Simulation summary

| formula | system | method | remark | initial-state O 1s core-level binding energy shift relative to the O average in the defect-free film [eV] | change in the atom's initial-state O 1s binding energy on introducing the defect [eV] |
|---|---|---|---|---|---|
| underdense amorphous InGaZnO4 of density 5.24 g/cm³ | O atom (bonded to 1 In and 3 Zn; 3.56 Å from the defect) at an O vacancy (charge +2; the missing O was bonded to 1 In, 1 Ga and 1 Zn; nearest metals In at 2.3 Å, Zn at 2.4 Å, Ga at 2.8 Å, In at 3.1 Å and Ga at 3.4 Å) | r²SCAN | not checked against measurements; a learned potential made the glass; without the cell's charged background, about 0.2 eV higher per unit of positive charge; with the core hole its sign may differ | 0.52 | 0.29 |